DFT results

Calculations on Pd substituting for Au (next to 7 Ag, 3 Au and 2 Sn) in Au5Ag5Sn2 (space group C2/m) (1 in 15) with DFT-r2SCAN yield an average DOS within approximately ±0.4 eV of the Fermi level of 0.287 states/eV per atom.

Calculations on a neutral Al-on-Y antisite in YScInAl (space group F-43m) (32-atom cell) with r²SCAN+D3(BJ)-ATM+SOC yield an average DOS within approximately ±0.4 eV of the Fermi level of 0.547 states/eV per atom.

Calculations on a neutral Ge vacancy in Cu2HgGeSe2Te2 (space group Fmm2) (32-atom cell) with DFT (LDA) yield an average DOS within approximately ±0.4 eV of the Fermi level of 0.470 states/eV per atom.

With OFR2, we obtain for a neutral Ta vacancy (next to 8 Ta) in Ta3Mo (space group Fm-3m) (32-atom cell) an average DOS within approximately ±0.4 eV of the Fermi level of 1.090 states/eV per atom.

Calculations on tetragonal Mo5Ta3 (space group P4/mmm, no. 123) with DFT-PBEsol yield an average DOS within approximately ±0.4 eV of the Fermi level of 0.573 states/eV per atom.

With DFT (LDA), we obtain for Ti3In (space group Pm-3m) an average DOS within approximately ±0.4 eV of the Fermi level of 1.355 states/eV per atom.

Calculations on the neutral V_C defect (next to 4 Nb and 2 Ta) in triclinic C6Nb4TaTi (space group P1, no. 1) (cell size N_atoms = 36) with DFT-PBEsol yield an average DOS within approximately ±0.4 eV of the Fermi level of 0.337 states/eV per atom.

With DFT-HSE06, we obtain for a neutral Sc vacancy (site 2 of 2) in Sc2Ru4GaAl (space group P4/mmm) (32-atom cell) an average DOS within approximately ±0.4 eV of the Fermi level of 0.437 states/eV per atom.

Calculations on the B_S defect in rock-salt SSc (space group Fm-3m, no. 225) (with 12.5% boron) with DFT-PBEsol yield an average DOS within approximately ±0.4 eV of the Fermi level of 0.367 states/eV per atom.

With DFT-PBEsol, we obtain for monoclinic CoCuK8P4 (space group P2/m, no. 10) (remark: doubtful) an average DOS within approximately ±0.4 eV of the Fermi level of 0.533 states/eV per atom and a near-EF spin polarization of 15.45 %.

Calculations on the Ga_Sn defect in tetragonal Ag5InSn (space group P4/mmm, no. 123) (substituted fraction x = 1/4) with DFT-HSE06 (remark: doubtful) yield an average DOS within approximately ±0.4 eV of the Fermi level of 0.333 states/eV per atom.

With DFT-HSE06, we obtain for triclinic Re2Te12Zr13 (space group P1, no. 1) (dopants on nearby sites) an average DOS within approximately ±0.4 eV of the Fermi level of 0.454 states/eV per atom.

Calculations on SrCo3Ge2 (space group P6/mmm) with DFT-r2SCAN yield an average DOS within approximately ±0.4 eV of the Fermi level of 0.742 states/eV per atom.

With r²SCAN+SOC, we obtain for the neutral V_N defect in triclinic NScZr4 (space group P-1, no. 2) (cell size N_atoms = 36) an average DOS within approximately ±0.4 eV of the Fermi level of 0.912 states/eV per atom.

Calculations on Li substituting for Cu in Ti2FePt2CuAl2 (space group P-4m2) (1 in 4) with DFT-r2SCAN yield an average DOS within approximately ±0.4 eV of the Fermi level of 0.454 states/eV per atom, a near-EF spin polarization of 8.55 %, a net magnetic moment of the simulation cell (spin only) of 7.023 μB and a maximum spin magnetic moment on a single atom of 2.122 μB.

With DFT-r2SCAN, we obtain for a neutral B interstitial in AuNiSb (space group F-43m) (24-atom cell) an average DOS within approximately ±0.4 eV of the Fermi level of 0.456 states/eV per atom.

With AM05, we obtain for the Ni_Pd defect (4-fold site) in orthorhombic Pd3Si4Sr2Zn (space group C222, no. 21) (substituted fraction x = 1/9) an average DOS within approximately ±0.4 eV of the Fermi level of 0.417 states/eV per atom.

With HISS, we obtain for Cu2SiSe4 (space group I-42m) an average DOS within approximately ±0.4 eV of the Fermi level of 0.585 states/eV per atom.

With DFT-PBEsol, we obtain for the C_B defect in orthorhombic B2LaOs2 (space group Fddd, no. 70) (substituted fraction x = 1/12) an average DOS within approximately ±0.4 eV of the Fermi level of 0.394 states/eV per atom.

With r²SCAN+SOC, we obtain for tetragonal CoGe2RuY (space group I-4m2, no. 119) an average DOS within approximately ±0.4 eV of the Fermi level of 0.444 states/eV per atom.

Calculations on the O_B defect in orthorhombic BTi (space group Pnma, no. 62) (substituted fraction x = 1/16) with DFT-r2SCAN yield an average DOS within approximately ±0.4 eV of the Fermi level of 0.481 states/eV per atom.

With DFT-HSE06, we obtain for a neutral Zr vacancy in ZrNbSb (space group Pnma) (24-atom cell) an average DOS within approximately ±0.4 eV of the Fermi level of 0.344 states/eV per atom.

With DFT (LDA), we obtain for cubic CuIn2 (space group Fm-3m, no. 225) an average DOS within approximately ±0.4 eV of the Fermi level of 0.314 states/eV per atom.

Calculations on trigonal BaGaIrO6 (space group P312, no. 149) with mBEEF yield an average DOS within approximately ±0.4 eV of the Fermi level of 0.583 states/eV per atom.

With DFT-HSE06, we obtain for the neutral B_As defect in monoclinic AsB3NP (space group Cm, no. 8) (cell size N_atoms = 24) an average DOS within approximately ±0.4 eV of the Fermi level of 0.076 states/eV per atom.

With vdW-DF3-opt2, we obtain for the Al_Ge defect (site 3 of 3) in orthorhombic Ca2Ge4Pt3Ta (space group C222, no. 21) (substituted fraction x = 1/12) an average DOS within approximately ±0.4 eV of the Fermi level of 0.459 states/eV per atom.

Calculations on the Au_Pd defect (site 3 of 5) in cabriite (CuPd2Sn) (with 12.5% gold) with SCAN+rVV10 yield an average DOS within approximately ±0.4 eV of the Fermi level of 0.443 states/eV per atom.

With DFT (LDA), we obtain for cubic Cu6InO8 (space group Fm-3m, no. 225) an average DOS within approximately ±0.4 eV of the Fermi level of 0.438 states/eV per atom.

Calculations on a neutral Ag vacancy in Nb4AgSnC2 (space group P-6m2) (32-atom cell) with HSE12s yield an average DOS within approximately ±0.4 eV of the Fermi level of 0.456 states/eV per atom.

With SCAN, we obtain for orthorhombic Sc5Si2Te (space group Fmmm, no. 69) an average DOS within approximately ±0.4 eV of the Fermi level of 1.126 states/eV per atom.

With DFT-r2SCAN, we obtain for the Fe_Mn defect in tetragonal Cu2MnNi (space group I4/mmm, no. 139) (substituted fraction x = 1/9) an average DOS within approximately ±0.4 eV of the Fermi level of 0.423 states/eV per atom, a near-EF spin polarization of -25.89 %, a net magnetic moment of the simulation cell (spin only) of 38.79 μB and a maximum spin magnetic moment on a single atom of 3.829 μB.

Calculations on Si substituting for O (next to 1 Al and 2 W) in WAlO4 (space group Cmmm) (6.25% Si) with DFT-PBEsol (remark: doubtful: the average over energy may be far from the value at the Fermi level itself, and can even change the other way) yield an average DOS within approximately ±0.4 eV of the Fermi level of 0.178 states/eV per atom.